Computed values

We ran r2SCAN with spin–orbit coupling on holes in monoclinic LaAs<sub>2</sub>P in #6 (remark: The undoped crystal's own electrons and holes change the coefficient by 10 μV/K or more up to 10¹⁹ per cm³ at 300 K, up to 10²⁰ at 600 K and up to 10²¹ at 900 K, and the second set's often at heavier doping and lower temperature too. Those values, of which some even have their sign reversed, hang on the overlap, and on giving electrons and holes the same relaxation time. r2SCAN can close a real gap. HSE06 gives these bands no gap) and found that its Seebeck coefficient at 900 K and a carrier concentration of 1e+18 cm⁻³ is -34 μV/K, its Seebeck coefficient at 900 K and a carrier concentration of 1e+19 cm⁻³ is -27 μV/K, its Seebeck coefficient at 900 K and a carrier concentration of 1e+20 cm⁻³ is 45 μV/K and its Seebeck coefficient at 900 K and a carrier concentration of 1e+21 cm⁻³ is 153 μV/K.
When electrons in ScCl3 in R-3 is calculated with r2SCAN with spin–orbit coupling (remark: The electrons are so heavy that they may hop rather than move in bands, which the calculation assumes), the Seebeck coefficient at 900 K and a carrier concentration of 1e+18 cm⁻³ is -863 μV/K, the Seebeck coefficient at 900 K and a carrier concentration of 1e+19 cm⁻³ is -664 μV/K, the Seebeck coefficient at 900 K and a carrier concentration of 1e+20 cm⁻³ is -466 μV/K and the Seebeck coefficient at 900 K and a carrier concentration of 1e+21 cm⁻³ is -265 μV/K.
We ran r2SCAN with spin–orbit coupling on holes in triclinic Nb<sub>3</sub>S<sub>5</sub> in #1 (remark: The undoped crystal's own electrons and holes change the coefficient by 10 μV/K or more up to 10²⁰ per cm³ at 300 K, up to 10²⁰ at 600 K and up to 10²¹ at 900 K, and the second set's often at heavier doping and lower temperature too. Those values hang on the overlap, and on giving electrons and holes the same relaxation time. r2SCAN can close a real gap. HSE06 gives these bands no gap) and found that its Seebeck coefficient at 900 K and a carrier concentration of 1e+18 cm⁻³ is 50 μV/K, its Seebeck coefficient at 900 K and a carrier concentration of 1e+19 cm⁻³ is 51 μV/K, its Seebeck coefficient at 900 K and a carrier concentration of 1e+20 cm⁻³ is 63 μV/K and its Seebeck coefficient at 900 K and a carrier concentration of 1e+21 cm⁻³ is 85 μV/K.
We ran r2SCAN with spin–orbit coupling on holes in Zn4Se3S in P-43m and found that its Seebeck coefficient at 900 K and a carrier concentration of 1e+18 cm⁻³ is 688 μV/K, its Seebeck coefficient at 900 K and a carrier concentration of 1e+19 cm⁻³ is 491 μV/K, its Seebeck coefficient at 900 K and a carrier concentration of 1e+20 cm⁻³ is 299 μV/K and its Seebeck coefficient at 900 K and a carrier concentration of 1e+21 cm⁻³ is 142 μV/K.
We ran HSE06 with spin–orbit coupling on holes in orthorhombic HfPdSi in #62 and found that its Seebeck coefficient at 900 K and a carrier concentration of 1e+18 cm⁻³ is -7 μV/K, its Seebeck coefficient at 900 K and a carrier concentration of 1e+19 cm⁻³ is -5 μV/K, its Seebeck coefficient at 900 K and a carrier concentration of 1e+20 cm⁻³ is 9 μV/K and its Seebeck coefficient at 900 K and a carrier concentration of 1e+21 cm⁻³ is 66 μV/K.
We ran HSE06 with spin–orbit coupling on holes in orthorhombic Ag<sub>5</sub>VS<sub>4</sub>F<sub>2</sub> in #38 and found that its Seebeck coefficient at 900 K and a carrier concentration of 1e+18 cm⁻³ is 609 μV/K, its Seebeck coefficient at 900 K and a carrier concentration of 1e+19 cm⁻³ is 545 μV/K, its Seebeck coefficient at 900 K and a carrier concentration of 1e+20 cm⁻³ is 350 μV/K and its Seebeck coefficient at 900 K and a carrier concentration of 1e+21 cm⁻³ is 163 μV/K.
When electrons in double perovskite LiBa2ReO6 in Fm-3m is calculated with r2SCAN with spin–orbit coupling, the Seebeck coefficient at 900 K and a carrier concentration of 1e+18 cm⁻³ is -743 μV/K, the Seebeck coefficient at 900 K and a carrier concentration of 1e+19 cm⁻³ is -545 μV/K, the Seebeck coefficient at 900 K and a carrier concentration of 1e+20 cm⁻³ is -347 μV/K and the Seebeck coefficient at 900 K and a carrier concentration of 1e+21 cm⁻³ is -156 μV/K.
When holes in Hf3O3N2 in Cmc21 is calculated with r2SCAN with spin–orbit coupling, the Seebeck coefficient at 900 K and a carrier concentration of 1e+18 cm⁻³ is 806 μV/K, the Seebeck coefficient at 900 K and a carrier concentration of 1e+19 cm⁻³ is 608 μV/K, the Seebeck coefficient at 900 K and a carrier concentration of 1e+20 cm⁻³ is 409 μV/K and the Seebeck coefficient at 900 K and a carrier concentration of 1e+21 cm⁻³ is 211 μV/K.
We ran r2SCAN with spin–orbit coupling on electrons in monoclinic ordered ZnTe<sub>0.5</sub>S<sub>0.5</sub> in #8 and found that its Seebeck coefficient at 900 K and a carrier concentration of 1e+18 cm⁻³ is -411 μV/K, its Seebeck coefficient at 900 K and a carrier concentration of 1e+19 cm⁻³ is -223 μV/K and its Seebeck coefficient at 900 K and a carrier concentration of 1e+20 cm⁻³ is -100 μV/K.
We ran HSE06 with spin–orbit coupling on electrons in monoclinic Na<sub>2</sub>PdF<sub>4</sub> in #14 (remark: The electrons are so heavy that they may hop rather than move in bands, which the calculation assumes) and found that its Seebeck coefficient at 900 K and a carrier concentration of 1e+18 cm⁻³ is -866 μV/K, its Seebeck coefficient at 900 K and a carrier concentration of 1e+19 cm⁻³ is -667 μV/K, its Seebeck coefficient at 900 K and a carrier concentration of 1e+20 cm⁻³ is -468 μV/K and its Seebeck coefficient at 900 K and a carrier concentration of 1e+21 cm⁻³ is -267 μV/K.
We ran r2SCAN with spin–orbit coupling on electrons in monoclinic YSbF<sub>8</sub> in #11 and found that its Seebeck coefficient at 900 K and a carrier concentration of 1e+18 cm⁻³ is -630 μV/K, its Seebeck coefficient at 900 K and a carrier concentration of 1e+19 cm⁻³ is -432 μV/K, its Seebeck coefficient at 900 K and a carrier concentration of 1e+20 cm⁻³ is -240 μV/K and its Seebeck coefficient at 900 K and a carrier concentration of 1e+21 cm⁻³ is -80 μV/K.
When electrons in wurtzite BAs in P63mc is calculated with HSE06 with spin–orbit coupling, the Seebeck coefficient at 900 K and a carrier concentration of 1e+18 cm⁻³ is -696 μV/K, the Seebeck coefficient at 900 K and a carrier concentration of 1e+19 cm⁻³ is -498 μV/K, the Seebeck coefficient at 900 K and a carrier concentration of 1e+20 cm⁻³ is -306 μV/K and the Seebeck coefficient at 900 K and a carrier concentration of 1e+21 cm⁻³ is -146 μV/K.
We ran r2SCAN with spin–orbit coupling on electrons in AgInGeSe4 in I-4 and found that its Seebeck coefficient at 900 K and a carrier concentration of 1e+18 cm⁻³ is -446 μV/K, its Seebeck coefficient at 900 K and a carrier concentration of 1e+19 cm⁻³ is -256 μV/K and its Seebeck coefficient at 900 K and a carrier concentration of 1e+20 cm⁻³ is -118 μV/K.
We ran r2SCAN with spin–orbit coupling on holes in tetragonal Rb<sub>2</sub>KInF<sub>6</sub> (remark: The holes are so heavy that they may hop rather than move in bands, which the calculation assumes) and found that its Seebeck coefficient at 900 K and a carrier concentration of 1e+18 cm⁻³ is 907 μV/K, its Seebeck coefficient at 900 K and a carrier concentration of 1e+19 cm⁻³ is 709 μV/K, its Seebeck coefficient at 900 K and a carrier concentration of 1e+20 cm⁻³ is 510 μV/K and its Seebeck coefficient at 900 K and a carrier concentration of 1e+21 cm⁻³ is 311 μV/K.
When electrons in K2CuAs in Cmcm is calculated with HSE06 with spin–orbit coupling, the Seebeck coefficient at 900 K and a carrier concentration of 1e+18 cm⁻³ is -584 μV/K, the Seebeck coefficient at 900 K and a carrier concentration of 1e+19 cm⁻³ is -387 μV/K, the Seebeck coefficient at 900 K and a carrier concentration of 1e+20 cm⁻³ is -205 μV/K and the Seebeck coefficient at 900 K and a carrier concentration of 1e+21 cm⁻³ is -83 μV/K.
When electrons in ZnSc<sub>2</sub>Se<sub>4</sub> spinel is calculated with r2SCAN with spin–orbit coupling (remark: The undoped crystal's own electrons and holes change the coefficient by 10 μV/K or more up to 10¹⁸ per cm³ at 600 K and up to 10¹⁹ at 900 K, and the second set's often at heavier doping and lower temperature too. Those values hang on the gap, and on giving electrons and holes the same relaxation time. r2SCAN usually makes a gap too narrow. HSE06 gives these bands a gap of 0.85 eV), the Seebeck coefficient at 900 K and a carrier concentration of 1e+18 cm⁻³ is -110 μV/K, the Seebeck coefficient at 900 K and a carrier concentration of 1e+19 cm⁻³ is -222 μV/K and the Seebeck coefficient at 900 K and a carrier concentration of 1e+20 cm⁻³ is -117 μV/K.
We ran HSE06 with spin–orbit coupling on holes in orthorhombic ScNbO<sub>4</sub> in #30 (remark: The holes are so heavy that they may hop rather than move in bands, which the calculation assumes) and found that its Seebeck coefficient at 900 K and a carrier concentration of 1e+18 cm⁻³ is 879 μV/K, its Seebeck coefficient at 900 K and a carrier concentration of 1e+19 cm⁻³ is 680 μV/K, its Seebeck coefficient at 900 K and a carrier concentration of 1e+20 cm⁻³ is 482 μV/K and its Seebeck coefficient at 900 K and a carrier concentration of 1e+21 cm⁻³ is 284 μV/K.
When electrons in monoclinic BiAlS<sub>3</sub> in #14 is calculated with r2SCAN with spin–orbit coupling, the Seebeck coefficient at 900 K and a carrier concentration of 1e+18 cm⁻³ is -749 μV/K, the Seebeck coefficient at 900 K and a carrier concentration of 1e+19 cm⁻³ is -550 μV/K, the Seebeck coefficient at 900 K and a carrier concentration of 1e+20 cm⁻³ is -352 μV/K and the Seebeck coefficient at 900 K and a carrier concentration of 1e+21 cm⁻³ is -152 μV/K.
We ran HSE06 with spin–orbit coupling on electrons in KNaMoO2F4 in P4/nmm (remark: The electrons are so heavy that they may hop rather than move in bands, which the calculation assumes) and found that its Seebeck coefficient at 900 K and a carrier concentration of 1e+18 cm⁻³ is -814 μV/K, its Seebeck coefficient at 900 K and a carrier concentration of 1e+19 cm⁻³ is -616 μV/K, its Seebeck coefficient at 900 K and a carrier concentration of 1e+20 cm⁻³ is -417 μV/K and its Seebeck coefficient at 900 K and a carrier concentration of 1e+21 cm⁻³ is -214 μV/K.
When holes in BaMgF4 in Cmc21 is calculated with r2SCAN with spin–orbit coupling (remark: The holes are so heavy that they may hop rather than move in bands, which the calculation assumes), the Seebeck coefficient at 900 K and a carrier concentration of 1e+18 cm⁻³ is 934 μV/K, the Seebeck coefficient at 900 K and a carrier concentration of 1e+19 cm⁻³ is 736 μV/K, the Seebeck coefficient at 900 K and a carrier concentration of 1e+20 cm⁻³ is 538 μV/K and the Seebeck coefficient at 900 K and a carrier concentration of 1e+21 cm⁻³ is 339 μV/K.
We ran r2SCAN with spin–orbit coupling on holes in LaB2C2 in P4/mbm (remark: The undoped crystal's own electrons and holes change the coefficient by 10 μV/K or more up to 10²¹ per cm³ at 300 K, up to 10²¹ at 600 K and up to 10²¹ at 900 K, and the second set's often at heavier doping and lower temperature too. Those values, of which some even have their sign reversed, hang on the overlap, and on giving electrons and holes the same relaxation time. r2SCAN can close a real gap) and found that its Seebeck coefficient at 900 K and a carrier concentration of 1e+18 cm⁻³ is -11 μV/K, its Seebeck coefficient at 900 K and a carrier concentration of 1e+19 cm⁻³ is -11 μV/K, its Seebeck coefficient at 900 K and a carrier concentration of 1e+20 cm⁻³ is -11 μV/K and its Seebeck coefficient at 900 K and a carrier concentration of 1e+21 cm⁻³ is -12 μV/K.
We ran r2SCAN with spin–orbit coupling on holes in scheelite-type LuVO4 in I41/a and found that its Seebeck coefficient at 900 K and a carrier concentration of 1e+18 cm⁻³ is 857 μV/K, its Seebeck coefficient at 900 K and a carrier concentration of 1e+19 cm⁻³ is 658 μV/K, its Seebeck coefficient at 900 K and a carrier concentration of 1e+20 cm⁻³ is 460 μV/K and its Seebeck coefficient at 900 K and a carrier concentration of 1e+21 cm⁻³ is 263 μV/K.
We ran HSE06 with spin–orbit coupling on holes in Ba2ZnSc(BO3)3 in P-1 (remark: The holes are so heavy that they may hop rather than move in bands, which the calculation assumes) and found that its Seebeck coefficient at 900 K and a carrier concentration of 1e+18 cm⁻³ is 823 μV/K, its Seebeck coefficient at 900 K and a carrier concentration of 1e+19 cm⁻³ is 625 μV/K, its Seebeck coefficient at 900 K and a carrier concentration of 1e+20 cm⁻³ is 426 μV/K and its Seebeck coefficient at 900 K and a carrier concentration of 1e+21 cm⁻³ is 226 μV/K.
When electrons in triclinic BaZnSi<sub>3</sub>O<sub>8</sub> in #2 is calculated with r2SCAN with spin–orbit coupling, the Seebeck coefficient at 900 K and a carrier concentration of 1e+18 cm⁻³ is -542 μV/K, the Seebeck coefficient at 900 K and a carrier concentration of 1e+19 cm⁻³ is -345 μV/K and the Seebeck coefficient at 900 K and a carrier concentration of 1e+20 cm⁻³ is -162 μV/K.